crystal; case; functional; remark; result
isolated neutral K–Co diatomic system; lowest-lying state found, measured from the free-atom dissociation limit; scalar-relativistic LDA; not checked against measurements; "interaction potential at an internuclear distance of 0.2 Å 9661.6 eV; interaction potential at an internuclear distance of 0.25 Å 6007.8 eV; interaction potential at an internuclear distance of 0.3 Å 3872.9 eV; interaction potential at an internuclear distance of 0.35 Å 2589.5 eV; interaction potential at an internuclear distance of 0.4 Å 1803.5 eV; interaction potential at an internuclear distance of 0.45 Å 1306.5 eV"
Au atom adsorbed on the surface of a freestanding 1T-HfS2 monolayer; -; dielectric-dependent range-separated hybrid r²SCAN; -; "stable charge state at midgap Fermi level 1 e; most positive stable charge state 1 e; most negative thermodynamically stable charge -1 e"